Simulation summary

We ran PBEsol on rescaled r2SCAN geometries on Br bound to the Ru vacancy in Al3Ru2 (space group I4/mmm, no. 139) (remark: not checked against measurements; the small cell strains the interstitial, raising its energy) and found that its log₁₀ c_v for 50% Br trapping at 100 °C (c_v in vacancies per host atom) is -61.6, its log₁₀ c_v for 50% Br trapping at 400 °C (c_v in vacancies per host atom) is -34.4 and its log₁₀ c_v for 50% Br trapping at 800 °C (c_v in vacancies per host atom) is -21.8. When Br bound to the Ni vacancy in trinickel silicide (space group Pm-3m, no. 221) is calculated with r2SCAN+rVV10 on rescaled r2SCAN geometries (remark: not checked against measurements; the small cell strains the interstitial, raising its energy), the log₁₀ c_v for 50% Br trapping at 100 °C (c_v in vacancies per host atom) is -63.8, the log₁₀ c_v for 50% Br trapping at 400 °C (c_v in vacancies per host atom) is -35.3 and the log₁₀ c_v for 50% Br trapping at 800 °C (c_v in vacancies per host atom) is -22.1.